Calculations on AuCl3 (P21/c) with hybrid DFT (HSE06) yield a calculated energy band gap of 2.35 eV.
With DFT (r2SCAN), we obtain for tetragonal NaLaHg₂F₈ (I422) a volume of 14.7 A^3/atom.
Calculations on hexagonal ScNi₄Be (P6/mmm) with DFT (r2SCAN) yield a volume of 11.9 A^3/atom.
Calculations on orthorhombic CsCdSbTe₂S (Cmc2₁) with r²SCAN+rVV10 yield an E_f of -0.68 eV per atom.
Calculations on trigonal K₂Pb₂Si₂O₇ (P3̄) with DFT-PBE yield a D_calc of 4.91 g/cc, a ΔE vs. competing phases of -41 meV atom⁻¹ and a cohesive energy Ec of 5.09 eV per atom.
With hybrid DFT (HSE06), we obtain for orthorhombic NiMo₂O₆ (P2₁2₁2) a calculated smallest valence-to-conduction band separation at the same k-point of 1.92 eV and a D_calc of 5.95 g/cc.
With DFT (r2SCAN), we obtain for hexagonal SmAuIn (P6̄2m) a D_calc of 10.80 g/cc, a ΔE vs. competing phases of -63 meV atom⁻¹ and a DOS at the Fermi level of 0.42 per eV per atom.
Calculations on triclinic NaScPBr₇ (P1̄) with hybrid DFT (HSE06) yield a calculated energy band gap of 3.86 eV.
With DFT (r2SCAN), we obtain for monoclinic RbV₂O₅ (Cc) an E_f of -2.56 eV per atom.
Calculations on Ba2TaMoO6 (P42/mmc) with DFT (r2SCAN) yield a D_calc of 7.84 g/cc, a ΔE vs. competing phases of 22 meV atom⁻¹, a cohesive energy Ec of 6.44 eV per atom and a DOS at the Fermi level of 0.12 per eV per atom.
Calculations on tetragonal CsScS₂ (I4̄2d) with hybrid DFT (HSE06) yield a magnetic moment per atom of 0.00 μ_B/atom.
Calculations on Sc5Re2C7 (Cmmm) with DFT (r2SCAN) yield an E_f of -0.61 eV per atom.
Calculations on tetragonal Mg₄Zr₅Zn (P4/mmm) with DFT (r2SCAN) yield an E_f of -0.07 eV per atom.
With DFT (r2SCAN), we obtain for orthorhombic Pr₂Al₅Si (Amm2) an E_f of -0.49 eV per atom.
Calculations on hexagonal Li₃Ca₄Zn₅ (P6̄m2) with DFT-PBE yield a magnetic moment per atom of 0.00 μ_B/atom.
Calculations on rhombohedral Ta₂Be₁₇ (R3̄m) with DFT (r2SCAN) yield an E_f of -0.20 eV per atom.